Computed values

r²SCAN predicts that intermetallic Mg$_2$InGa$_8$ (P4/mmm, No. 123) has an In 5s electron count per atom (filled states) of 1.1, an occupied In 5s band centre relative to E$_F$ of -4.82 eV, an In 5p electron count per atom (filled states) of 1.7, an occupied In 5p band centre relative to E$_F$ of -3.97 eV, a Ga 4s electron count per atom (filled states) of 1.3 and an occupied Ga 4s band centre relative to E$_F$ of -5.71 eV. r2SCAN+rVV10 predicts that C$_{12}$H$_{20}$OS$_4$ (P-1, No. 2) has an electron effective mass of 3.70 m_e. r²SCAN gives the calcium yttrium platinum oxide CaY$_2$PtO$_6$ (P2$_1$/c, No. 14) a calculated direct gap E$_g$,dir with spin-orbit coupling included of 2.66 eV. r²SCAN predicts that AgGa2Al (R3m) has a calculated band gap of 0.00 eV.